Calculated properties

rev-vdW-DF2 predicts that the band of the Si-O stretch of OH bonded to Si (mixed with the bend of OH bonded to Si; motion of the slab's own bonds; the higher in wavenumber of 2 such; one mode per cell) at the reacting site after the step O-H* + O-SiMe2(NMe2)* → (O)2SiMe2* + HNMe2 (earlier: SiMe2(NMe2)2 binds at O-H and loses NMe2 as HNMe2) on a-SiO2 (4.1 OH/nm²) (1.5 nm² surface cell) (remark: not checked against measurements; one small patch, and a learned potential made the glass; the product may have lower forms) has an infrared intensity I_⊥ (per cell, field perpendicular to the surface plane) of 26 km/mol. PBEsol gives the band of the O-H stretch of hydrogen-bonded OH bonded to Si (4 modes per cell) at the reacting site before the step O-H* + Hf(NMe2)4 → O-Hf(NMe2)3* + HNMe2 on β-Si3N4(0001) functionalized with OH at 6.0/nm² and NH at 6.0/nm² (1.5 nm² surface cell) (remark: not checked against measurements; rough, from few k-points) an IR intensity per cell summed over both in-plane directions of 5200 km/mol.